First-principles data

InGa$_4$BP$_6$ (space group P1), $\mathrm{V_{Ga}}^{0}$ (site 2 of 4), 24-atom cell by r²SCAN -> average outward displacement of the defect's nearest neighbors -0.148 Å, largest host-atom relaxation distance 0.295 Å
Ag$_4$Cu$_3$(001) (space group C2/m), 15.1 Å film by HISS (remark: doubtful: it includes the strain energy of another functional's geometry) -> surface energy 0.9 J m⁻²